Simulation summary

Task: estimate the r²SCAN result for B2 LiHg (uniaxially strained by +1.5% along [110]).
Answer: electronic density of states near the Fermi level (within about 0.2 eV) 0.298 states/eV per atom, mean Fermi velocity ⟨v_F⟩ 12.50 10⁵ m/s, energy difference ΔE with respect to the unstrained lattice 0.337 meV atom⁻¹ and uniaxial stress σ (positive in tension) 0.133 GPa

Task: estimate the GGA-PBE result for EuCo2Al9 in P6/mmm (+1.5% uniaxial strain along [1-100]).
Answer: electronic density of states near the Fermi level (within about 0.4 eV) 0.506 states/eV per atom, degree of spin polarisation around E_F 55.46 %, highest spin moment of any atom 6.597 μ_B, energy difference ΔE with respect to the unstrained lattice 1.414 meV atom⁻¹ and uniaxial stress σ (positive in tension) 1.878 GPa

Task: estimate the r²SCAN result for Ge3Si5 in Cm (ε_biax = +3% in the (100) plane).
Answer: atomic volume 22.9 Å^3/atom

Task: estimate the GGA-PBEsol result for SnSiO4 in C2 (uniaxially strained by +0.75% along [010]).
Answer: atomic volume 18.2 Å^3/atom

Task: estimate the GGA-PBEsol result for In5PAs4 in I-4m2.
Answer: atomic volume 27.6 Å^3/atom

Q: What does r²SCAN give for rorisite (CaFCl) (ε_biax = +3.6% in the (100) plane)?
A: The electron band mass is 0.71 m₀.

Q: What does HSEsol give for HfTi3O8 in Cm (ε_biax = +2.4% in the (010) plane)?
A: The computed direct band gap is 4.503 eV.

Task: estimate the GGA-PBEsol result for Co6PtNi in P-6m2 (+2% uniaxial strain along [11-20]).
Answer: a-axis lattice constant 5.027 Å, unit-cell edge length c 4.015 Å, mass density 11.32 g/cm³, mean nearest-neighbor separation 2.445 Å, minimum first-shell distance around Ni 2.485 Å and longest Ni–X distance (X = first-shell neighbor) 2.566 Å

Task: estimate the rev-vdW-DF2 result for WMoS4 in Pm (+2.25% biaxial strain in the (001) plane, other dimensions held).
Answer: electron band mass 0.54 m₀

Q: What does GGA-PBEsol give for Ag?
A: The a-axis lattice constant is 4.051 Å, the mass density is 10.78 g/cm³, the mean nearest-neighbor separation is 2.865 Å and the minimum distance from Ag to any other atom is 2.865 Å.
When Ag (Fm-3m) is measured, a = 4.086 Å (fcc, 298 K) and the density is 10.5 g/cm³ (bulk).

Task: estimate the rSCAN result for TaRu2Co in P4/mmm.
Answer: electronic density of states near the Fermi level (within about 0.2 eV) 1.033 states/eV per atom and mean Fermi velocity ⟨v_F⟩ 4.115 10⁵ m/s

Q: What does GGA-PBEsol give for cubic Ti2C (ε_biax = -1.6% in the (110) plane)?
A: The atomic volume is 12.7 Å^3/atom.

Task: estimate the r²SCAN+D3(BJ) result for Al8Se5S3 in Cm.
Answer: mass density 3.092 g/cm³, mean nearest-neighbor separation 2.365 Å, a-axis lattice constant 33.15 Å, unit-cell parameter b 3.671 Å, unit-cell edge length c 6.351 Å and interaxial angle β in the conventional cell 100.8 deg

Task: estimate the PBE+D3(BJ) result for cubic perovskite RbPbBr3.
Answer: heat of formation -1.44 eV per atom

Q: What does r²SCAN give for columbite-type SnO2 (uniaxially strained by -0.75% along [100])?
A: The static dielectric constant is 11.6.
In experiments on unstrained SnO2 (cassiterite, P42/mnm), the static permittivity is 14 (natural mineral, dielectric-liquid separation method).

Task: estimate the LDA result for CoNiSi2 in P4/mmm.
Answer: atomic volume 10.4 Å^3/atom

Q: What does GGA-PBE give for ScTi6Mo in P-6m2?
A: The heat of formation is 0.09 eV per atom.

Task: estimate the GGA-PBE result for Li2TaNbO6 in P4/m.
Answer: heat of formation -2.57 eV per atom

Q: What does LDA give for 2H delafossite AgInO2 (ε_biax = -3% in the (0001) plane)?
A: The minimum optical phonon frequency ω_min at the Γ point (imaginary modes negative) is 23.81 cm^-1.

Q: What does LDA give for O3-NaCoO2 in R-3m (+2.4% uniaxial deformation along [1-100], cell otherwise fixed)?
A: The computed band-gap energy is 0.66 eV.

Task: estimate the HSEsol result for YGaN2 in P3m1 (with the lattice vectors of ScGaN2).
Answer: computed band-gap energy 2.45 eV

Task: estimate the GGA-PBEsol result for LiRu3Si2 in P6/mmm.
Answer: net spin moment 0.19 μ_B/atom

Q: What does LDA give for SrCaZrTiO6 in P-421m?
A: The atomic volume is 12.0 Å^3/atom.

Task: estimate the r²SCAN result for PtCu5 in Cmmm (+2% uniaxial strain along [001], other dimensions held).
Answer: mean nearest-neighbor separation 2.551 Å, minimum first-shell distance around Pt 2.609 Å and longest Pt–X distance (X = first-shell neighbor) 2.630 Å